DFT results

Q: What does r²SCAN+rVV10 give for Ca3La2UP6 in #12?
A: The electron density of states mass is 9.2 m_e, the effective density of conduction states at 300 K is 7e+20 per cm³, the distance to the next conduction band is 0.12 eV, the hole mass is 1.1 m_e, the hole density of states mass is 1.8 m_e and the effective density of valence states at 300 K is 6.1e+19 per cm³.